Formula	Case	Theory	Remark	Quadrupolar coupling constant χ of oxygen-17 [MHz]
α-quartz SiO2	N_O-As_Si associate, charge -1, spin 1/2, about C1 symmetry, nucleus: O with 1 Si at 1.60 Å and 1 As at 1.95 Å, 1.95 Å from the atom with the most spin	PBEsol on HSE06 geometries	this charge is never the stable one; the sign means little, as η is near 1	-4.38